We ran r²SCAN+rVV10 on a Cu2CdGeTe4(102) slab (space group I-42m) and found that its surface energy is 0.50 J m-2.

When Ti5SiSb2 (space group I4/mcm) is calculated with r²SCAN+rVV10, the bulk elastic modulus is 135 GPa.

When CsErMgTe3 (space group Cmcm) is calculated with HSE06 (remark: 4f levels left out), the computed VBM–CBM gap is 2.46 eV.

We ran r2SCAN on the (111) surface of ScZn8In7P8S8 (space group P1) and found that its surface energy is 0.69 J m-2.

When K3U2O7 (space group I4/mmm) is calculated with HSE06, the computed direct gap Eg^dir is 2.05 eV.

We ran r²SCAN, for its lowest face on V2AlB6 (space group P6/mmm) and found that its γs is 1.44 J m-2 and its work function Φ is 4.86 eV.

We ran HSE06 (on a learned potential's structures, which DFT didn't relax again where its forces were small, with any size correction from that potential's own relaxations, and in HSE06's lattice) on La2Ti2O7 (space group Cmc21) and found that its lowest barrier to long-range interstitial Cu migration with the HSE06 hybrid functional is 0.441 eV.

When a CaLaGe(10-10) slab (space group P63/mmc) is calculated with r²SCAN+rVV10, the surface energy is 0.88 J m-2.

When Ce2PdGa7 (space group P4mm) is calculated with r2SCAN, the cell volume per atom is 19.8 Å³/atom.

We ran PBEsol on Zr4GaC2 (space group Cmcm) and found that its cell volume per atom is 16.0 Å³/atom.

We ran r²SCAN+rVV10 on a CdAl4As4Se(11-23) slab (space group R3m) (remark: may be polar) and found that its surface energy is 0.97 J m-2.

When CdRh2O4 (space group Fd-3m) is calculated with r²SCAN+rVV10, the magnetic moment is 0.00 μ_B/atom.